DFT results

| compound | space group | functional | remark | speed of sound (shear waves, polycrystal) [km/s] | ΘD (elastic) [K] |
|---|---|---|---|---|---|
| Mo2Pd10Cu3Ag | Amm2, #38 | MACE-MPA-0 (machine-learned potential) | - | 2.496 | 338.3 |
| K2Pd3Se4 | Fmmm, #69 | PBEsol | - | 1.250 | 143.0 |
| Ta7VCr2Mn2 | I4mm, #107 | PET-OMat-S (machine-learned potential) | - | 2.313 | 310.3 |
| MgZnHg4Se6 | Cm, #8 | N12 | - | 1.565 | 173.3 |
| Be2Ge2PSbAs2 | C2, #5 | GAM | - | 3.350 | 395.5 |
| Ti2WSi2 | P4/mbm, #127 | r²SCAN | - | 4.098 | 551.9 |
| Ba2SrCaSe3S | Pm, #6 | PET-MAD-S 1.6 (machine-learned potential) | - | 2.530 | 264.6 |
| Ta2Fe3Ga | P63/mmc, #194 | PBEsol | - | 3.012 | 424.1 |
| La4Y6PdPt3 | P1, #1 | PET-OMat-S (machine-learned potential) | - | 1.769 | 192.2 |
| K3RbCdP2 | R3m, #160 | r²SCAN | - | 1.809 | 180.1 |
| Lu2S3O | Cm, #8 | HSE06 | - | 2.300 | 282.3 |
| TaNbW2Mo4 | P2/m, #10 | PBEsol | - | 2.982 | 394.8 |
| Lu3TeSe2H3 | R32 | r²SCAN | - | 2.658 | 342.4 |
| ZrTi3Co4Ni4Zn4 | I222, #23 | SevenNet-0 (machine-learned potential) | doubtful: it relaxed to a cell whose proportions differ from the given one's by over 8% | 1.847 | 266.6 |
| CsRbPdH4 | I-4m2, #119 | SevenNet-l3i5 (machine-learned potential) | - | 1.160 | 133.5 |
| Na3LiBe4Sb4 | I4mm | PET-OMAD-S (machine-learned potential) | - | 2.068 | 250.2 |
| SnGeCSi5 | P222, #16 | PET-OMAD-S (machine-learned potential) | - | 3.281 | 410.7 |
| Al9NiPt5 | R3, #146 | MACE-MPA-0 (machine-learned potential) | - | 2.869 | 380.0 |
| Nb2CoIr | Pmn21, #31 | MACE-MPA-0 (machine-learned potential) | doubtful: it relaxed to a cell whose proportions differ from the given one's by over 8% | 2.184 | 292.8 |
| NbMoCo2Si2 | Pmn21 | PET-OMat-S (machine-learned potential) | - | 3.954 | 556.5 |
| Y2ScTi3Pt3 | Amm2, #38 | SevenNet-l3i5 (machine-learned potential) | - | 1.569 | 194.4 |
| Nb4CoIr3Pb4 | P-43m | SevenNet-0 (machine-learned potential) | - | 1.217 | 150.2 |
| Cd6Zn3HgSe2Te8 | Pm, #6 | PET-MAD-S 1.6 (machine-learned potential) | - | 1.643 | 173.0 |
| Ti2Cr2AlGa11 | Fmm2 | MACE-MPA-0 (machine-learned potential) | - | 2.859 | 380.7 |
| BaMnRhAsP | C2221 | PET-OMat-S (machine-learned potential) | - | 2.342 | 282.0 |
| MoIr4Rh2Ga | P4/mmm, #123 | PBEsol | - | 3.189 | 438.7 |
| PtAg3HgCu3 | Pmmm, #47 | PBEsol | - | 1.882 | 256.2 |
| Mg3RuPd2In2Ge | Amm2 | PET-OMat-S (machine-learned potential) | - | 2.070 | 263.4 |
| MgZnCdSe2Te | Cmc21, #36 | MACE-MPA-0 (machine-learned potential) | - | 1.961 | 212.8 |
| In4AsPSb2 | I-4 | r²SCAN | - | 2.219 | 234.7 |
| CrFeCo4 | P-1, #2 | MEAM (force field) | - | 2.848 | 425.5 |
| Zr4AsSe2S3 | C2/m, #12 | SevenNet-0 (machine-learned potential) | - | 2.299 | 270.5 |